crystal, case, functional, remark, result
(0001)-oriented α-quartz (SiO2) with 9.7 × 10¹⁴ geminal surface hydroxyls per cm², "etch step (*O)SiF3 + HF(g) + MeOH(g) → *OH + CH3OH(g) + SiF4(g) (HF breaking the last Si-O back bond, with MeOH as the proton's relay; once the site has reacted with 1 HF), lateral cell size: 1.44 nm²", r2SCAN+rVV10, -, zero-point energy correction to the barrier relative to the adsorbed reactant -0.02 eV; vibrational zero-point correction to the saddle-point energy relative to the infinitely separated reactants 0.13 eV; zero-point vibrational energy (ZPVE) correction to the coadsorption energy of the two unreacted molecules 0.15 eV; zero-point energy correction to the reaction energy from separated reactants to separated products 0.07 eV
bare (001) surface of monoclinic ZrO2, "etch step *OH + *OH → *O + H2O(g) (H2O forming from OH and a neighbouring OH; once the site has reacted with 2 HBr), in-plane supercell area: 1.07 nm2", r2SCAN+rVV10, "the initial surface may have a lower form; the saddle covers only a later part of the step; the surface is metastable, as it has a lower form", ΔZPE‡ (relative to the start of the reaction path) -0.09 eV